crystal; system; functional; remark; adsorbate-induced vacuum level shift relative to the adsorbate-free surface [eV]
NH2- and NH-covered beta-phase Si3N4(0001) (6.0 and 6.0 per nm², respectively); adsorbed product of the step Ni(CO)4 → Ni(CO)3* + CO, areal coverage of 0.67 per square nanometer; r2SCAN on r2SCAN+rVV10 geometries; the product may have lower forms; 0.97
α-quartz SiO2(10-10) with 7.6 vicinal silanols per nm²; adsorbed atomic O, coverage 0.76 per nm²; r2SCAN on r2SCAN+rVV10 geometries; "at best metastable, as a reacted form is lower; a bond of the surface opens"; -0.03